Q: What does LAK ΔSCF on r2SCAN geometries give for an O atom (neighbours Ga at 1.84 Å (which has 4 O), Ga at 1.91 Å (4 O), Ga at 2.01 Å (3 O); 2.95 Å from the defect) at an O vacancy (charge 0; the missing O was bonded to 3 Ga; nearest metals Ga at 1.4 Å, Ga at 1.5 Å, Ga at 2.3 Å, Ga at 3.3 Å and Ga at 3.3 Å) in amorphous Ga₂O₃ (remark: not checked against measurements; a learned potential made the glass)?
A: The E_B(O 1s) − ⟨E_B(O 1s, defect-free film)⟩ is 0.44 eV.